| Compound | Symmetry | System | Method | Remark | Result |
|---|---|---|---|---|---|
| amorphous Al2O3 on bixbyite In2O3(001) | - | O atom (bonded to 3 Al at 1.79 to 1.82 Å; 4.6 Å into the amorphous Al2O3 from the interface) in a stack | r2SCAN ΔSCF on HSE06 geometries | atoms' shifts narrowly missed their lab check; one small model of the interface; includes this model's interface dipole | core-level O 1s binding-energy shift (relative to the mean line inside the bixbyite In2O3) 0.74 eV |
| amorphous In-Ga-Zn oxide (In:Ga:Zn = 3:1:2) | - | O atom (bonded to 2 Ga and 1 Zn; 3.15 Å from the defect) at an O vacancy (charge +2; the missing O was bonded to 2 In and 2 Zn; nearest metals Zn at 2.1 Å, In at 2.4 Å, In at 2.5 Å, Zn at 2.5 Å and In at 3.2 Å) | LAK on r2SCAN geometries | such values missed their lab check; a learned potential made the glass | ¹⁷O quadrupole coupling constant (C_Q) 3.79 MHz |
| Si2N2O | Cmc21 | N on O's site next to a vacancy of O, charge +1, Cs symmetry, local vibrational mode: the 2nd highest of 2, in a phonon gap | HSE06 at r2SCAN's lattice | its lab check passed, but had no case like this; the structure may be metastable in r2SCAN; may lie within the host's longitudinal optical band | ω_harm 802 cm⁻¹ |
| MoO(CH2CHCHCH2)* dissociation to Mo(CH2CHCHCH2)* + O* at the (110) surface of molybdenum | - | - | RPBE//rev-vdW-DF2 | close to its periodic image, so may depend on the cell's size; no saddle was found on the path | barrier along the proposed path, relative to the adsorbed reactant 0.61 eV |